DFT results

Compound & Symmetry & Case & Functional & Electron affinity χ [eV] \\
\hline
monoclinic Nb₂Ca₄O₉(103̄) slab & P2₁/c & top layer O, then CaNb₂O₄, from the bulk band edges & r²SCAN & 2.24 \\
trigonal SrAs₂O₆(112̄0) slab & P3̄1m & top layer 2 O, then O, from the bulk band edges & r²SCAN & 3.62 \\
monoclinic OsLa₂LiO₆(010) slab & P2₁/c & top layer O, then O, from the bulk band edges & HSE06 & 3.47 \\
α-P3N5 & C2/c & (100) surface, ending in N over PN, from the bulk band edges & r²SCAN & 2.56 \\
monoclinic C₉H₄MnN₂O₄(001) slab & P2₁/c & top layer H (out of CH₂), then N (out of NH), C, H (out of NH), C, N, CH (out of CH₂) and C, from the bulk band edges & r2SCAN+rVV10 & 3.58 \\
hexagonal AgBaP(101̄1) slab & P6₃/mmc & top layer a half-occupied layer of Ba, then Ag, from the bulk band edges & r2SCAN+rVV10 & 1.88 \\
tetragonal ZnHgS₂(100) slab & P4̄m2 & top layer ZnS, then HgS, from the bulk band edges & HSE06 & 4.61 \\
Ag3InGa2Se6 & I-4 & (110) surface, ending in Se over Ag3Ga3Se4, from the bulk band edges & r2SCAN+rVV10 & 5.00 \\